- cubic BN, substitutional C impurity at the N site, charge 0, spin 1/2, about C3v symmetry, nucleus: B with 3 N at 1.53 to 1.54 Å and 1 C at 1.74 Å, 1.74 Å from the atom with the most spin: DD-PBE0 on HSE06 geometries isotropic ¹¹B hyperfine coupling constant 29.9 MHz, dipolar hyperfine coupling T of ¹¹B (A∥ = a_iso + 2T) 17.5 MHz, boron-11 quadrupole coupling constant (QCC) 1.23 MHz, net unpaired spin inside the atomic Voronoi polyhedron 0.160 electrons
- alpha-quartz SiO2, substitutional B impurity at the Si site, charge 0, spin 1/2, about C1 symmetry, nucleus: B with 3 O at 1.37 Å, part of the defect, 2.39 Å from the atom with the most spin: PBEsol on HSE06 geometries isotropic ¹¹B hyperfine coupling constant -1.06 MHz, dipolar hyperfine coupling T of ¹¹B (A∥ = a_iso + 2T) 1.08 MHz, boron-11 quadrupole coupling constant (QCC) 3.04 MHz, net unpaired spin inside the atomic Voronoi polyhedron -0.003 electrons
- 3C-SiC in #216, substitutional B impurity at the C site, 3C polytype, charge 0, spin 1/2, about C1 symmetry, nucleus: B with 4 Si at 1.92 to 2.02 Å, part of the defect and with the most spin: r2SCAN on HSE06 geometries (remark: in a test radical the isotropic part was over 25% off the all-electron value) isotropic ¹¹B hyperfine coupling constant 30.3 MHz, dipolar hyperfine coupling T of ¹¹B (A∥ = a_iso + 2T) 21.4 MHz